Simulation summary

Compound; Space group; Case; Functional; Remark; Result
CdKP; P-6m2; -; hybrid DFT (HSE06); -; computed band gap Eg 0.85 eV
AsBiLa3Sb; C2/c; -; DFT (r2SCAN); -; mean atomic volume 34.0 Å^3/atom
MoNTi; P4/nmm; -; r2SCAN+SOC; -; formation energy per atom -1.19 eV/atom
F6PbW; R-3; -; SevenNet-0 (machine-learned potential); -; K0 10 GPa
N4Nb4O3S; P1; -; hybrid DFT (HSE06); -; mean atomic volume 11.6 Å^3/atom
Al3VZr2; R-3m; uniaxial strain ∥ [0001]: -1.2%; HSE12s; doubtful; mean atomic volume 17.9 Å^3/atom
Al4Ga3InP8; R3m; -; DFT (PBEsol); -; formation energy per atom -0.45 eV/atom
HgMg2SeTe2; Cm; -; HSE12s; -; computed band gap Eg 1.91 eV
Ca2NNiPt; P4/mmm; -; DFT (PBEsol); -; bulk resistivity at room temperature 6.2 uOhm cm
Ge3O4Sn; P1; (001)-plane biaxial strain: +2.25%; r2SCAN+rVV10; -; "unit-cell parameter a 4.917 angstrom; b-axis lattice constant 5.229 angstrom; unit-cell edge length c 5.270 angstrom; volumetric mass density 4.917 g/cc; mean nearest-neighbour distance 1.942 angstrom; minimum first-shell distance around Ge 1.899 angstrom"
Ga3Mg2Pd; Pmm2; -; PET-OMat-S (machine-learned potential); -; mean atomic volume 18.0 Å^3/atom
half-Heusler PdSbSc; -; (001)-plane biaxial strain: +1%; mTASK; -; computed smallest direct gap 1.314 eV
Cd2Sb2Yb; P-3m1; -; DFT (r2SCAN); -; lowest optical phonon frequency at Γ (imaginary shown as negative) 50.25 cm⁻¹
Cu3Ti; P4/mmm; -; N12-SX; -; "average DOS within approximately ±0.2 eV of the Fermi level 0.435 states/eV per atom; mean magnitude of the group velocity on the Fermi surface 7.456 10⁵ m/s"
CoO6Sn2Zn; R3; -; DFT (PBEsol); -; K0 168 GPa
Cs4LiNa3Se4; I-42m; -; DFT (PBEsol); -; "polycrystalline longitudinal sound velocity 2.881 km s⁻¹; polycrystalline shear wave velocity 1.586 km s⁻¹; Debye characteristic temperature from elastic data 166.6 K"
C2RhY; Amm2; -; DFT (r2SCAN); -; lowest optical phonon frequency at Γ (imaginary shown as negative) 152.3 cm⁻¹
F4O2Rb2Te; I4/m; uniaxial strain ∥ [001]: -0.8%; DFT (PBEsol); -; "E(ε) − E(0) 0.073 meV atom⁻¹; uniaxial stress σ (positive in tension) -0.147 GPa"
C2LaRh; Amm2; -; DFT (r2SCAN); -; "volumetric mass density 7.329 g/cc; mean nearest-neighbour distance 1.908 angstrom; mean interatomic distance between lanthanum and its 14 nearest neighbouring atoms 2.995 angstrom"
rock-salt BaTe; -; under an applied pressure of 0.5 GPa; DFT (r2SCAN); -; effective mass of electrons 0.38 m_e
Al2AsP; P21/m; -; DFT (LDA); without LO-TO splitting; highest phonon wavenumber at q = 0 (without LO–TO splitting) 426 cm⁻¹
Al4Cu; P-6m2; -; hybrid DFT (HSE06); -; computed band gap Eg 0.00 eV
In3Pd2; P-3m1; uniaxial strain ∥ [0001]: -2.4%; BLYP; -; computed band gap Eg 0.00 eV
Fe3RuSc4; Im-3m; -; DFT (r2SCAN); -; "average DOS within approximately ±0.4 eV of the Fermi level 1.167 states/eV per atom; spin polarisation in the vicinity of the Fermi level -55.13 %; max. atomic spin moment ms 2.710 Bohr magnetons"